1. Si0.5Ge0.5(100)-(2×1), with one H on each dimer atom, etch step (*Ge)2(*SiH)Ge• + Br2(g) → (*Ge)2(*SiH)GeBr + Br(g) (the dangling bond taking Br from Br2), 1.22 nm² cell: RPBE//r2SCAN+rVV10 (remark: not checked against measurements; one random arrangement of the alloy; other bonds change too; without the halogen atom's spin-orbit coupling) reaction energy (from the separated reactants to the separated products) -0.77 eV